Simulation summary

formula & system & theory & remark & ¹⁷O CQ [MHz] & Voronoi spin population of the atom [electrons] \\
\hline
low quartz (silicon(IV) oxide) & N-Mg pair (N_O–Mg_Si), charge +2, spin 1/2, about C1 symmetry, nucleus: O with 1 N at 1.31 Å and 1 Si at 1.69 Å, 1.31 Å from the atom with the most spin & r2SCAN on HSE06 geometries & - & -11.7 & 0.128 \\
monoclinic hafnium(IV) oxide & Fe dopant on a Hf site (Fe_Hf), charge 0, spin 2, about C1 symmetry, nucleus: O with 1 Fe at 1.82 Å and 2 Hf at 2.13 to 2.17 Å, 1.82 Å from the atom with the most spin & r2SCAN on HSE06 geometries & the ground state is unsure & -5.32 & 0.100 \\
theta-aluminum(III) oxide & O vacancy (V_O), charge +1, spin 1/2, on the O site with 3 Al at a mean 1.83 Å, about Cs symmetry, nucleus: O with 3 Al at 1.75 to 1.89 Å, 3.18 Å from the atom with the most spin, mean of 2 alike & r2SCAN on HSE06 geometries & this charge is never the stable one & 2.56 & 0.026 \\